1. SrNi4Ga2 (I4/mcm), (101) surface, 7.9 Å film: r2SCAN meta-GGA mean nearest-neighbor separation 2.434 angstrom, vertical distance between the film's topmost and bottommost nuclei 7.069 angstrom, shortest interatomic distance d_min 2.274 angstrom
2. hexagonal NaICl₂ (P6₃/mmc), (10-10) face, d_slab = 3.8 Å: DFT (PBEsol) E_vac − E_CBM 4.0 eV
3. tetragonal Y₂PtAl (P4/mmm), (110) face, d_slab = 12.5 Å: LDA (VWN) (remark: doubtful: it includes the strain energy of another functional's geometry) surface energy γ 1.3 J/m^2
4. orthorhombic In₈P₆AsSb (Amm2), neutral Vac(In) (next to 1 As, 2 P and 1 Sb), 32 atoms/cell: r2SCAN meta-GGA mean outward displacement of first-shell atoms from the defect site -0.636 angstrom, maximum displacement of a host atom from its unrelaxed position 2.268 angstrom
5. NbGaF₆, slab model of the (001) surface, roughly 13 angstroms thick, using the ordered phase's crystallographic axes: HSE06 hybrid DFT E_vac − E_CBM 4.1 eV
6. hexagonal iridium (Ir) (P6₃/mmc), (0001) face, d_slab = 11.1 Å: r2SCAN+SOC work function Φ 5.6 eV [observed: Ir (Fm-3m): work function 5.67 eV (one particular crystal face)]
7. monoclinic In₃Al₅N₈ (Cm), neutral Vac(In) (site 3 of 3), 48 atoms/cell: optB88-vdW theoretical largest gap near EF 1.044 eV, theoretical gap between the highest occupied and lowest unoccupied levels 0.372 eV
8. beta-bismuth trifluoride, neutral Vac(F) (3-fold site), 32 atoms/cell: HSE06 hybrid DFT mean outward displacement of first-shell atoms from the defect site -0.006 angstrom, maximum displacement of a host atom from its unrelaxed position 0.365 angstrom
9. tetragonal Hf₅Te₄ (I4/m), Mo(Hf) (12-fold site), 1/15 substitution: r2SCAN+SOC DOS within ~0.4 eV of EF 0.478 states/eV per atom
10. cubic V₃Mo (Fm-3m), (110) face, d_slab = 6.4 Å: r2SCAN meta-GGA surface energy γ 2.8 J/m^2
11. tetragonal MgPt₂Ni (P4/mmm), neutral Vac(Ni), 32 atoms/cell: HISS maximum atom-resolved spin moment 1.517 Bohr magnetons
12. 1T-niobium ditelluride, isolated sheet, 4-layer: rVV10 cleavage energy Ecl 0.5 J/m^2
13. rhombohedral GdTlTe₂ (R-3m), (11-20) face, d_slab = 8.8 Å: mBEEF maximum atom-resolved spin moment 6.899 Bohr magnetons
14. orthorhombic CeCoSi₂ (Cmcm), Ga(Si) (3-fold site), 1/16 substitution: r2SCAN meta-GGA substitution energy E_sub 0.5 eV
15. monoclinic Sc₂Al₃Ge₂ (C2/m): SevenNet-0 (machine-learned potential) E_f -0.5 eV atom⁻¹
16. rhombohedral cesium strontium bromide (CsSrBr₃) (R-3), neutral Vac(Br), 30-atom cell, μi = μi(pure element): DFT-LDA (remark: doubtful: it includes the strain energy of another functional's geometry) formation energy 5.1 eV
17. monoclinic Ge₃As₂P (C2/m): r2SCAN+D3(BJ) mean layer spacing 6.707 angstrom
18. orthorhombic Ni₇RuSi₁₂ (C222): r2SCAN meta-GGA crystal density 5.534 g/cm3, mean nearest-neighbor separation 2.293 angstrom, lattice constant a 7.762 angstrom, lattice parameter b 7.844 angstrom, unit-cell edge length c 8.368 angstrom, average distance between Ru and its 6 nearest neighbours 2.413 angstrom
19. orthorhombic tin dioxide (SnO₂) (Pnma), neutral Hᵢ, supercell of 48 atoms, under oxygen-rich conditions: r2SCAN+rVV10 (remark: doubtful: it includes the strain energy of another functional's geometry) formation energy -0.2 eV
20. ZrMoGe (Pnma), (100) surface, 3.5 Å film: r2SCAN meta-GGA surface energy γ 2.5 J/m^2
21. Au13Cu2 (P-1), (100) surface, 9.9 Å film: HSE06 hybrid DFT theoretical E_gap 0.0 eV
22. trigonal SrMgAu₂Ga₂ (P-3m1), In(Mg), 1/9 substitution: r2SCAN meta-GGA (remark: doubtful) substitution energy E_sub 0.8 eV
23. orthorhombic SrCaZr₂N₄ (Imma): DFT-LDA (remark: doubtful: it includes the strain energy of another functional's geometry) alloy formation enthalpy from the Imma parent compounds CaZrN₂ and SrZrN₂ 63.82 meV/atom
24. monoclinic Hf₅Ta₂C₇ (C2/m), neutral Vac(C) (site 1 of 4), 42-atom cell, μi = μi(pure element): r2SCAN meta-GGA formation energy 1.5 eV
25. orthorhombic CaLa₂Pd (Pnma), (100) face, d_slab = 11.1 Å: vdW-DF3-opt1 (remark: doubtful: it includes the strain energy of another functional's geometry) surface energy γ 1.0 J/m^2
26. monoclinic SrMoWS₆ (C2): DFT (PBEsol) mean atomic volume 23 Å³/atom
27. RuTlOCl4 (C2/m), sheet, 1 layer: r2SCAN+rVV10 (remark: doubtful) cleavage energy Ecl 0.3 J/m^2
28. MnCo4Al5 (P4/mmm), (110) surface, 6.0 Å film: HISS theoretical E_gap 0.0 eV
29. C54 TiGe2 (Fddd): WC (remark: doubtful: it includes the strain energy of another functional's geometry) E_f -0.5 eV atom⁻¹
30. Ag2HgSiS4 (Pmn21), Ga substituting for Hg, 1 in 4: PET-MAD-S 1.6 (machine-learned potential) substitution energy E_sub -0.8 eV
31. geikielite (magnesium titanate) (R-3), Br(O), 1/24 substitution: EV93 cell spin magnetic moment 0.998 Bohr magnetons, maximum atom-resolved spin moment 0.458 Bohr magnetons
32. monoclinic Hf₂ZrW₃C₆ (C2/m), neutral Zr(Hf), 24-atom cell, μi = μi(pure element): r2SCAN+SOC (remark: doubtful: it includes the strain energy of another functional's geometry) formation energy 0.1 eV